Simulation summary

1. LaAgSSe (space group R$\bar{3}$m): r2SCAN density ρ 5.797 g/cm3, avg. NN distance r$_{NN}$ 2.763 Å, unit cell dimension a 4.597 Å, cell length c 33.60 Å, average nearest-neighbor distance at the 7-coordinate La site 3.009 Å
2. Ga$_4$Al$_2$As$_5$P (space group Cm): r2SCAN density ρ 4.568 g/cm3, avg. NN distance r$_{NN}$ 2.423 Å, unit cell dimension a 20.64 Å, unit cell dimension b 3.974 Å, cell length c 6.546 Å, angle between the a and c axes of the conventional cell 90.00 deg
3. TiAu$_2$Zn (space group P4/mmm): PBEsol density ρ 13.29 g/cm3, avg. NN distance r$_{NN}$ 2.741 Å, unit cell dimension a 2.987 Å, cell length c 7.105 Å, average nearest-neighbor distance at the 14-coordinate Ti site 2.960 Å
4. rhombohedral KNbO$_3$ (space group R3m), under uniaxial strain of +0.5% in the [1$\bar{1}$00] direction: r2SCAN density ρ 4.592 g/cm3, avg. NN distance r$_{NN}$ 2.064 Å [experiment: unstrained KNbO3 (orthorhombic, Amm2): density = 4.617 g/cm³]
5. Na$_2$ThAs$_2$ (space group P$\bar{3}$m1): r2SCAN density ρ 5.386 g/cm3, avg. NN distance r$_{NN}$ 2.924 Å, unit cell dimension a 4.489 Å, cell length c 7.557 Å, average nearest-neighbor distance at the 7-coordinate As site 2.987 Å
6. CsAu2Cl2I (space group P21/m): r2SCAN density ρ 6.288 g/cm3, avg. NN distance r$_{NN}$ 2.789 Å, unit cell dimension a 7.693 Å, unit cell dimension b 5.633 Å, cell length c 9.346 Å, angle between the a and c axes of the conventional cell 109.1 deg
7. ordered Zr$_{0.75}$Ti$_{0.25}$TaSi (space group Amm2): r2SCAN density ρ 9.011 g/cm3, avg. NN distance r$_{NN}$ 2.730 Å, unit cell dimension a 5.407 Å, unit cell dimension b 5.407 Å, cell length c 14.60 Å, mean bond length at the Zr site for 5-fold coordination 2.774 Å
8. Ag$_2$Cu$_2$Sn (space group I4mm): r2SCAN density ρ 9.300 g/cm3, avg. NN distance r$_{NN}$ 2.697 Å, unit cell dimension a 3.182 Å, cell length c 16.28 Å, average first-shell bond length around the Ag site 2.912 Å
9. HfAgGa$_2$ (space group P4/mmm): r2SCAN density ρ 10.31 g/cm3, avg. NN distance r$_{NN}$ 2.867 Å, unit cell dimension a 4.182 Å, cell length c 3.923 Å, average nearest-neighbor distance at the 12-coordinate Hf site 2.897 Å
10. ZrV$_5$W$_2$ (space group I4/mmm): r2SCAN density ρ 9.950 g/cm3, avg. NN distance r$_{NN}$ 2.684 Å, unit cell dimension a 6.216 Å, cell length c 6.165 Å, average nearest-neighbor distance at the 8-coordinate Zr site 2.684 Å
11. Rb$_2$NaTa$_3$O$_9$ (space group P$\bar{3}$m1): HSE06 density ρ 7.629 g/cm3, avg. NN distance r$_{NN}$ 2.162 Å, unit cell dimension a 5.657 Å, cell length c 6.916 Å, average nearest-neighbor distance at the 12-coordinate Rb site 2.835 Å
12. C (space group Fd$\bar{3}$m), under uniaxial strain of -1% in the [110] direction: r2SCAN density ρ 3.558 g/cm3, avg. NN distance r$_{NN}$ 1.534 Å, shortest C nearest-neighbour distance 1.534 Å, longest C bond length in the first coordination shell 1.543 Å, average transverse strain 0.060 % [experiment: unstrained C (diamond, Fd-3m): density = 3513 kg/m³ (293 K)]
13. MnRh2Ga (space group Fm-3m), +1.5% uniaxial strain along [001]: r2SCAN density ρ 10.01 g/cm3, avg. NN distance r$_{NN}$ 2.611 Å, shortest Mn nearest-neighbour distance 2.611 Å, longest Mn bond length in the first coordination shell 2.611 Å, average transverse strain -0.508 %
14. PtAg$_2$ (space group I4/mmm): r2SCAN density ρ 13.84 g/cm3, avg. NN distance r$_{NN}$ 2.814 Å, unit cell dimension a 2.814 Å, cell length c 12.45 Å, average nearest-neighbor distance at the 12-coordinate Ag site 2.861 Å
15. AgSn$_2$Br$_5$ (space group C2/c): r2SCAN density ρ 5.028 g/cm3, avg. NN distance r$_{NN}$ 2.760 Å, unit cell dimension a 17.12 Å, unit cell dimension b 6.964 Å, cell length c 8.338 Å, angle between the a and c axes of the conventional cell 98.09 deg
16. GaRh$_3$ (space group I4/mmm): r2SCAN density ρ 11.43 g/cm3, avg. NN distance r$_{NN}$ 2.673 Å, unit cell dimension a 3.849 Å, cell length c 7.420 Å, average nearest-neighbor distance at the 12-coordinate Ga site 2.689 Å
17. MgGa$_2$Se$_4$ (space group Fd$\bar{3}$m): HSE06 density ρ 4.971 g/cm3, avg. NN distance r$_{NN}$ 2.572 Å, unit cell dimension a 10.86 Å, average nearest-neighbor distance at the 6-coordinate Ga site 2.600 Å
18. Ge$_2$BiAsTe$_5$ (space group Cm): r2SCAN density ρ 6.178 g/cm3, avg. NN distance r$_{NN}$ 2.722 Å, unit cell dimension a 13.70 Å, unit cell dimension b 6.047 Å, cell length c 9.712 Å, angle between the a and c axes of the conventional cell 134.5 deg
19. Zr4SeS3 (space group I4mm): r2SCAN density ρ 5.980 g/cm3, avg. NN distance r$_{NN}$ 2.646 Å, unit cell dimension a 5.097 Å, cell length c 11.55 Å, mean bond length at the S site for 6-fold coordination 2.718 Å, mean bond length at the Se site for 6-fold coordination 2.765 Å
20. ordered Zr$_{0.5}$Ti$_{0.5}$Fe (space group P4/mmm): r2SCAN density ρ 7.328 g/cm3, avg. NN distance r$_{NN}$ 2.615 Å, unit cell dimension a 3.048 Å, cell length c 6.115 Å, average nearest-neighbor distance at the 8-coordinate Ti site 2.585 Å
21. Mo$_8$NbW (space group P$\bar{1}$): r2SCAN density ρ 10.93 g/cm3, avg. NN distance r$_{NN}$ 2.725 Å, unit cell dimension a 5.245 Å, unit cell dimension b 5.246 Å, cell length c 6.339 Å, average nearest-neighbor distance at the 8-coordinate Nb site 2.754 Å
22. CaZnAsF (space group P4/nmm): r2SCAN density ρ 4.781 g/cm3, avg. NN distance r$_{NN}$ 2.447 Å, unit cell dimension a 3.972 Å, cell length c 8.777 Å, average nearest-neighbor distance at the 4-coordinate Ca site 2.353 Å
23. Sr$_2$ThLi$_2$Se$_5$ (space group C2/m): r2SCAN density ρ 5.134 g/cm3, avg. NN distance r$_{NN}$ 2.772 Å, unit cell dimension a 14.03 Å, unit cell dimension b 4.226 Å, cell length c 10.41 Å, angle between the a and c axes of the conventional cell 121.3 deg
24. D022 TiAl3 (space group I4/mmm): PBEsol density ρ 3.433 g/cm3, avg. NN distance r$_{NN}$ 2.700 Å, unit cell dimension a 3.818 Å, cell length c 8.548 Å, average nearest-neighbor distance at the 12-coordinate Al site 2.810 Å [experiment: density = 3.3 g/cm³, a = 3.849 Å (tetragonal)]
25. Be$_5$Sc (space group P6/mmm): r2SCAN density ρ 2.394 g/cm3, avg. NN distance r$_{NN}$ 2.260 Å, unit cell dimension a 4.533 Å, cell length c 3.510 Å, average nearest-neighbor distance at the 18-coordinate Sc site 2.783 Å [experiment: density = 2.381 g/cm³ (X-ray density), a = 4.55, c = 3.5 Å (CaCu5 type)]
26. IrAg$_7$ (space group Fm$\bar{3}$m), (001)-plane biaxial strain: -1.5%: r2SCAN density ρ 11.85 g/cm3, avg. NN distance r$_{NN}$ 2.828 Å, shortest Ir nearest-neighbour distance 2.828 Å, longest Ir bond length in the first coordination shell 2.881 Å, ε$_{zz}$ (z normal to the (001) plane) 2.194 %
27. Be$_2$Zn$_3$SSe$_4$ (space group R3m): r2SCAN density ρ 4.693 g/cm3, avg. NN distance r$_{NN}$ 2.300 Å, unit cell dimension a 3.826 Å, cell length c 47.07 Å, average nearest-neighbor distance at the 4-coordinate Be site 2.293 Å
28. fluorite-type PtAl2 (space group Fm-3m), -2.4% uniaxial strain along [001]: r2SCAN density ρ 8.083 g/cm3, avg. NN distance r$_{NN}$ 2.552 Å, shortest Pt nearest-neighbour distance 2.552 Å, longest Pt bond length in the first coordination shell 2.552 Å, average transverse strain 0.929 % [experiment: unstrained PtAl2 (Fm-3m): density = 7.963 g/cm³ (X-ray)]
29. Cu$_2$ZnSiTe$_4$ (space group I$\bar{4}$): r2SCAN density ρ 5.708 g/cm3, avg. NN distance r$_{NN}$ 2.570 Å, unit cell dimension a 5.986 Å, cell length c 11.87 Å, average nearest-neighbor distance at the 4-coordinate Cu site 2.572 Å [experiment: Cu2ZnSiTe4 (stannite, I-42m): density = 5.77 g/cm³ (300 K, X-ray)]
30. HgPbSe$_2$ (space group P$\bar{4}$m2): r2SCAN density ρ 6.800 g/cm3, avg. NN distance r$_{NN}$ 2.763 Å, mean bond length at the Hg site for 4-fold coordination 2.701 Å, mean bond length at the Pb site for 4-fold coordination 2.951 Å
31. Ga$_2$AlN$_3$ (space group P$\bar{3}$m1): PBEsol density ρ 6.383 g/cm3, avg. NN distance r$_{NN}$ 2.072 Å, unit cell dimension a 2.945 Å, cell length c 7.218 Å, average nearest-neighbor distance at the 6-coordinate Ga site 2.101 Å
32. Sr3ZnCuO5 (space group Imm2): r2SCAN density ρ 5.519 g/cm3, avg. NN distance r$_{NN}$ 2.138 Å, unit cell dimension a 3.465 Å, unit cell dimension b 3.958 Å, cell length c 20.70 Å, mean bond length at the Cu site for 4-fold coordination 1.961 Å